Simulation summary

| Crystal | Case | Method | Remark | Result |
|---|---|---|---|---|
| additional F atom in a-Ta50C25N25 | mean of the per-cell values | DFT (r2SCAN) | not checked against measurements; a site's energy may be too low, if the glass itself settled; a most stable site has a host atom moved to another place, and a lower one may have been missed; the glass itself settled at a site, which makes this unsure; a learned potential made the glass | ZPVE correction to the minimum-site solution energy, F2 gas reference 0.03 eV |
| additional Ar atom in a-Ta4N5 | mean of the per-cell values | DFT (r2SCAN) | not checked against measurements; a most stable site has a host atom moved to another place, and a lower one may have been missed; a cell of the glass isn't fully settled; a learned potential made the glass | zero-point correction to the solution energy at the most stable site (from Ar gas) 0.04 eV |